DFT results

| crystal | space group | case | functional | remark | result |
|---|---|---|---|---|---|
| orthorhombic InSb | Pmmn | - | LAK | - | average DOS within approximately ±0.2 eV of the Fermi level 0.370 states/eV per atom; average Fermi velocity 11.60 10⁵ m/s |
| HfZrO4 | P-4m2 | -1.5% uniaxial strain along [001] | B3LYP | - | calculated smallest valence-to-conduction band gap at the same k-point 6.196 eV |
| T2-MgAl2C2 | P-3m1 | -2.4% biaxial strain in the (11-20) plane | GW (G0W0 from PBE) | - | calculated smallest valence-to-conduction band gap at the same k-point 3.590 eV |
| WCoGe | P-62m | spins ferromagnetic | LDA (VWN) | - | net magnetization 0.19 μ_B/atom |
| tetragonal Sr3FeWO7 | I4mm | +3.6% shear strain between [001] and [110] | DFT-PBE | - | mean distance to the closest neighbouring atom 2.097 Å; minimum first-shell distance around O 1.872 Å; longest O–neighbour distance in the first coordination sphere 2.044 Å |
| rhombohedral GeC | R-3m | - | DFT-PBE | - | calculated E_g 0.52 eV |
| hexagonal NbMoSe4 | P-6m2 | +0.75% biaxial strain in the (0001) plane | GFN1-xTB (tight binding) | doubtful: it relaxed to a cell whose proportions differ from the given one's by over 8% | average DOS within approximately ±0.2 eV of the Fermi level 0.817 states/eV per atom; E(ε) − E(0) 1.038 meV atom⁻¹; mean in-plane stress (negative in compression) 1.027 GPa |
| W2S3Se | P-3m1 | - | PBE+D3(BJ) | - | cell volume per atom 18.0 A^3/atom |